{"formula": "TiTaCN", "sg": "R3m", "xc": "DFT (r2SCAN)", "electronic DOS in a window of about ±0.4 eV centered on the Fermi energy [states/eV per atom]": 0.319}
{"formula": "MoAlB MAB phase", "case": "W_Mo center, x_W = 5.56%", "xc": "DFT (r2SCAN)", "electronic DOS in a window of about ±0.4 eV centered on the Fermi energy [states/eV per atom]": 0.203}